Simulation summary

Within PBE, tetragonal SrCaRu2O6 in P4/mmm (external pressure of 12 GPa) (remark: doubtful) is found to have a density of states within about 0.2 eV of the Fermi level of 0.461 states/eV per atom and a largest spin moment on one atom of 1.124 μB.
rhombohedral BaZrO2 in R3m was studied in PBE, where its energy of formation equals -2.28 eV per atom.
WMoO6 in P4/nmm (+1% biaxial strain in the (001) plane) was studied in r2SCAN, where its volume equals 14.2 Å³ per atom.
Within PBE, YAl2N3 in P3m1 is found to have a volume of 13.1 Å³ per atom.
Cs2PbPBr in Cmmm was studied in r2SCAN, where its density equals 4.449 g/cm³, its mean distance to the nearest neighbour equals 3.117 Å, its lattice constant a equals 6.872 Å, its lattice constant b equals 11.72 Å, its lattice constant c equals 5.411 Å and its mean distance from the Cs site to its 8 nearest neighbours equals 3.802 Å.
Na2Y2Mn3O10 in I4/mmm was studied in r2SCAN, where its net moment equals 0.53 μB per atom.
trigonal MgZnO2 in P3m1 (ε_[0001] = +0.8%, uniaxial) was studied in PBE, where its mean transverse strain equals -0.239 %.
Within r2SCAN, tetragonal Fe4Co5Ni in P4/mmm (ε_[100] = +3%, uniaxial) is found to have a calculated band gap of 0.00 eV.